{"compound": "the reaction C2H2* → 2 CH* on Ir(111) precovered with 16.5 Si per nm²", "system": "1.03 nm² cell", "method": "RPBE//rev-vdW-DF2", "remark": "the layer has a lower arrangement that the search missed; the surface itself rearranges; the layer is metastable", "transition-state energy referenced to the vapour-phase reactant [eV]": -0.73}
{"compound": "P6_3mc AlN", "system": "(0001) film, -1% epitaxial strain", "method": "DFT (LDA)", "remark": "not checked against measurements", "open-circuit LA velocity along c, v_L^D [km/s]": 11.24}
{"compound": "gaseous MoMeF3", "system": "name: trifluoro(methyl)molybdenum", "method": "r2SCAN-D4//ωB97X-D3(BJ)", "remark": "not checked against measurements", "ionisation energy (vertical) [eV]": 8.85, "first adiabatic ionization energy [eV]": 8.52, "electron affinity (vertical) [eV]": 0.11, "EA (adiabatic) [eV]": 1.15, "vertical detachment energy of the anion [eV]": 2.09}
{"compound": "the reaction CH3CH(CH3)OH* → CH3CH(CH3)O* + H* on Al-terminated γ-TiAl(110)", "method": "optB88-vdW//rev-vdW-DF2", "remark": "the same calculation in rev-vdW-DF2 missed its lab check", "activation barrier relative to the adsorbed reactant [eV]": 0.38, "transition-state energy referenced to the vapour-phase reactant [eV]": -0.53}
{"compound": "aqueous half-reaction [MoO2F2(OH)]⁻ + H⁺ + e⁻ ⇌ [MoOF2(OH)2]⁻", "method": "LC-ωPBE-D3(BJ)/SMD//B3LYP-D4 with no outer waters", "remark": "the same calculation in ωB97M-V/SMD missed its lab check; the method's mean absolute error on like measurements is 0.44 V", "standard reduction potential E° versus the standard hydrogen electrode [V]": 0.42}
{"compound": "hydroxylated monoclinic ZrO2(-111), with 4.5 bridging OH per nm²", "system": "reaction Ru(chd)(CO)3 → RuC9H8O3* (in which its C bonds to the surface's O; Ru(chd)(CO)3 = tricarbonyl(1,3-cyclohexadiene)ruthenium), 1.33 nm² cell", "method": "rev-vdW-DF2//r2SCAN+rVV10", "remark": "r2SCAN+rVV10 missed its lab check on barriers", "energy barrier with respect to the adsorbed state [eV]": 0.91, "apparent activation energy relative to the separated reactants [eV]": 0.25}
{"compound": "amorphous multicomponent oxide with In, Ga and Zn cations in a mole ratio of 2:1:3", "system": "H that isn't a hydroxyl's at an O vacancy holding one H (charge 0; with one electron trapped on metals)", "method": "HSE06 on r2SCAN geometries", "remark": "not checked against measurements; a learned potential made the glass; such forms are almost never the stable ones; most sites may ionize in a larger cell", "mean ¹H A_iso over 6 sites [MHz]": 56, "¹H hyperfine Fermi contact term (minimum over 6 sites) [MHz]": 12, "max. a_iso(¹H) over 6 sites [MHz]": 124, "site-to-site variation in the isotropic ¹H hyperfine coupling (1σ, 6 sites) [MHz]": 45}
{"compound": "interstitial O at the coincidence interface of C54 TiSi2(001) with Ta-terminated WC-type TaN(0001)", "system": "most stable site, one solute atom per 1.38 nm², matched at 7:19 surface cells, rotated by 4.2°, TaN strained by -1.2% and -1.8%, with a the shortest axis and c the longest", "method": "DFT-r2SCAN", "remark": "an idealized interface, with no sites tried inside the TaN; the host has moments that may be an artifact", "shortest O-Ti distance from the solute [angstrom]": 1.96, "shortest O-Ta distance from the solute [angstrom]": 2.04, "shortest O-N distance from the solute [angstrom]": 2.66, "O solute charge from Bader analysis [e]": -1.30, "atomic volume of the O solute (Voronoi) [Å³]": 11.9}
{"compound": "product-side complex on the gas-phase ligand-exchange pathway from Al(CH3)2Cl + Zn(C2H5)2 to Al(C2H5)(CH3)Cl + Zn(C2H5)(CH3)", "system": "multiplicity: singlet", "method": "ωB97M-V//ωB97X-D3(BJ)", "remark": "not checked against measurements", "enthalpy change from the free reactants at 298 K [kJ mol⁻¹]": -60.2}
{"compound": "H3PO4-mediated Si–O bond hydrolysis in Si(OH)3–OSi(OH)3 (SiO2 cluster model) in water", "system": "3 added explicit waters, c(etchant) = 1 mol/L, along the associative path", "method": "ωB97M-V/SMD//B3LYP-D4", "remark": "this method missed its lab check; a structure keeps a stray imaginary mode", "Gibbs free energy of the second intermediate (adduct) relative to the separated reactants at 25 °C [kJ mol⁻¹]": 77.4}
{"compound": "cubic Laves phase Al2Lu", "space_group": "Fd-3m", "method": "TASK", "remark": "not checked against measurements", "ballistic conductance per unit area across the (001) plane [×10¹⁵ S/m²]": 0.511, "ballistic conductance per unit area across the (110) plane [×10¹⁵ S/m²]": 0.525, "ballistic conductance per unit area across the (111) plane [×10¹⁵ S/m²]": 0.529, "orientation-averaged ballistic conductance per unit area [×10¹⁵ S/m²]": 0.524}
{"compound": "gaseous LaBr", "system": "name: lanthanum monobromide", "method": "r2SCAN-D4//ωB97X-D3(BJ)", "remark": "not checked against measurements; a ground state's spin is unsure", "first adiabatic ionization energy [eV]": 5.71, "electron affinity (vertical) [eV]": 0.86, "EA (adiabatic) [eV]": 0.94}
{"compound": "orthorhombic Ni2Si", "system": "monocrystalline with (110) top facet, current flow in the plane of that facet and normal to [1-10], zero surface specularity", "method": "r2SCAN + a Boltzmann size-effect model", "remark": "not checked against measurements; its bulk resistivity comes from a calculation that missed its lab check", "line resistivity at 295 K (5 nm CD, aspect ratio 1) [μΩ-cm]": 44.4, "line resistivity at 295 K (10 nm CD, aspect ratio 1) [μΩ-cm]": 32.1, "line resistivity at 295 K (20 nm CD, aspect ratio 1) [μΩ-cm]": 25.9}
{"compound": "an isolated pair of neutral Zr and Mo atoms", "system": "lowest electronic state found, spin-unrestricted", "method": "scalar-relativistic r2SCAN", "⟨S²⟩ value at R = 1.3 Å": 0.00, "⟨S²⟩ value at R = 1.4 Å": 0.00, "⟨S²⟩ value at R = 1.5 Å": 0.00, "⟨S²⟩ value at R = 1.6 Å": 0.00, "⟨S²⟩ value at R = 1.8 Å": 2.01, "⟨S²⟩ value at R = 2 Å": 2.33}
{"compound": "addition MoOF4(g) + N2H4(g) → Mo(NH2NH)(OH)F4(g)", "method": "PW6B95-D3(BJ)//ωB97X-D3(BJ)", "remark": "not checked against measurements", "heat of reaction ΔH at 298 K [kJ mol⁻¹]": -10.2}
{"compound": "Si", "space_group": "Fd-3m", "system": "substitutional Sb solute on the Si site at a coherent (111) twin boundary, charge state +1, relative to its bulk site", "method": "HSE06 on r2SCAN geometries (VASP)", "remark": "not checked against measurements", "relative energy of the site with local hexagonal stacking at a distance of 1.2 Å from the middle of the fault [eV]": -0.041, "site energy ΔE in a cubic (ABC) stacking environment, 2.0 Å from the central plane of the planar defect [eV]": 0.000}
{"compound": "a free-standing (101) film of 5 cation layers cut from tetragonal (P42/nmc) HfO2", "system": "indexed on a 3.6 × 3.6 × 5.2 Å cell, bare", "method": "PBEsol on r2SCAN+rVV10 geometries", "remark": "not checked against measurements", "polymorph energy of the bulk from which the slab was cut, measured from the monoclinic (P21/c) bulk [meV per cation]": 134.8}
{"compound": "K + Pb system (two neutral atoms in free space)", "system": "lowest state found, head-on (180° c.m. scattering), c.m. energies", "method": "scalar-relativistic MP2", "remark": "not checked against measurements", "distance of closest approach at 300 eV [angstrom]": 0.890, "distance of closest approach at 1000 eV [angstrom]": 0.641, "distance of closest approach at 3000 eV [angstrom]": 0.4488}
{"compound": "low quartz (SiO2)", "system": "Si-site Ag (Ag(Si)), charge 0, spin 1/2, about C2 symmetry, nucleus: Si with 4 O at 1.61 to 1.62 Å, 4.13 Å from the atom with the most spin, mean of 2 alike", "method": "DD-PBE0 on HSE06 geometries", "remark": "HSE06, which gave the structure, may spread the hole too far", "Voronoi spin population of the atom [electrons]": 0.001}
{"compound": "the reaction AlH2(hfac)* → AlH2* + hfac* on Rh(111)", "system": "hfac: hexafluoroacetylacetonate", "method": "harmonic transition-state theory on r2SCAN+rVV10//rev-vdW-DF2", "remark": "the same calculation in rev-vdW-DF2 missed its lab check on barriers; a bond is so stretched that an adsorbate may be little more than its pieces; only an estimate, as no saddle converged; the slab's lower magnetic state isn't used", "log10 of the reverse rate coefficient in s⁻¹ per surface site at 300 °C, for unit coverages of the reacting species": 7.6}
{"compound": "amorphous Si3N4 surface with 4.3 NH2 nm⁻² and 4.3 NH nm⁻²", "system": "reaction N-H* + MoO2(acac)2 → N-MoO2(acac)* + Hacac (MoO2(acac)2 = bis(acetylacetonato)dioxomolybdenum) at a full inhibitor layer of acetic acid (bound by AcOH + NH2* → C2H3O2* + NH3; 4.3 per nm²), less one molecule per cell,, cell footprint 1.16 nm²", "method": "r2SCAN+rVV10", "remark": "not checked against measurements; crowded by its periodic images; its edge-sharing tetrahedra may be unusually reactive; one patch of a glass that a learned potential made; the slab has a lower form", "energy barrier with respect to the adsorbed state [eV]": 1.42}
{"compound": "Cu adatom on the Al-terminated (11-1) surface of C2/m CuAl", "system": "most stable displacive 1×1 reconstruction found, indexed in the β = 125° cell", "method": "RPBE", "remark": "not checked against measurements; another, rearranged cut of this plane is lower; this form of the face wouldn't be stable in equilibrium", "ΔE_f^eff vs. stoichiometric bulk at 300 °C [eV]": 0.28}
{"compound": "intermediate local minimum on the potential energy surface for the gas-phase addition OsO4 + BH3 → OsH(O)3(BH2O)", "system": "singlet spin state, old bonds retained alongside the new", "method": "ωB97X-D3(BJ)", "molar entropy at 298 K and 1 bar referenced to the isolated reactants [J/(mol K)]": -134.7, "additional inter-reactant Os–B bond distance [angstrom]": 2.44, "Mayer bond order for the additional inter-reactant Os-B bond": 0.23, "q_Hirshfeld (first reactant fragment) [e]": 0.14}
{"compound": "MoCl2(ads) → MoCl(ads) + Cl(ads) on the Mo(111) surface", "method": "harmonic transition-state theory on RPBE//rev-vdW-DF2", "log10 k_f(200 °C) in s⁻¹": 9.1, "log10 k_f(300 °C) in s⁻¹": 9.7, "log10 k_f(400 °C) in s⁻¹": 10.2, "log10 of the reverse rate coefficient in s⁻¹ per surface site at 300 °C, for unit coverages of the reacting species": 9.5}